wurtzite indium phosphide (P6$_3$mc); r2SCAN+rVV10; E(VB) − E(VB−1): 0.00 eV
La$_6$N$_2$Se$_3$S (C2/m); r2SCAN; reflectance dip wavelength: 590 nm; dip reflectivity R$_{dip}$: 8 %
LaInTeO$_6$ (P312); r2SCAN; effective mass of electrons: 0.54 m₀
LiBa$_2$AgH$_6$ (Fm$\bar{3}$m); r2SCAN; E(VB) − E(VB−1): 2.22 eV
Ba$_2$PtGaN (P2$_1$/m); r2SCAN+rVV10; barium 5d density of states at the Fermi energy per eV per barium atom: 0.22; platinum 5d density of states at the Fermi energy per eV per platinum atom: 0.12; gallium 4s density of states at the Fermi energy per eV per gallium atom: 0.031; gallium 4p density of states at the Fermi energy per eV per gallium atom: 0.34; nitrogen 2p density of states at the Fermi energy per eV per nitrogen atom: 0.087
Mg$_5$Zn$_2$Al (P6$_3$/mmc); r2SCAN; resistivity–mean free path product along the worst axis: 22.5 ×10⁻¹⁶ Ω m²
Cs$_3$Tl$_3$PbBr$_8$ (R$\bar{3}$m); r2SCAN+rVV10; ΔH$_f$: -1.37 eV/atom
CaEuPBr (R3m); r2SCAN+rVV10; plasma energy: 0.55 eV; root mean square (RMS) electron velocity on the Fermi surface: 1.49 ×10⁵ m/s; bulk resistivity × electron mean free path: 383 ×10⁻¹⁶ Ω m²; min. plasma freq.: 0.47 eV; maximum plasma energy ħω_p: 0.59 eV; product of resistivity and electron mean free path along the most favourable axis: 333 ×10⁻¹⁶ Ω m²
RbCrSnTe$_3$ (P2$_1$/m); r2SCAN+rVV10; distance to the convex hull: 22 meV/atom; E$_{coh}$: 3.21 eV/atom; density: 5.27 g cm⁻³; formation energy with SOC: -0.609 eV/atom
Mn$_2$CoGa (Imm2); r2SCAN; g(E$_F$): 0.29 per eV per atom
wolframite-type manganese molybdate; r2SCAN+U; maximum integrated spin magnetization within an atomic sphere: 4.11 μB
RhIrZnIn (F$\bar{4}$3m); r2SCAN; first-neighbor distance r(Ir–Zn): 2.69 Å; first-neighbor distance r(Rh–In): 2.69 Å; first-neighbor distance r(Rh–Zn): 2.69 Å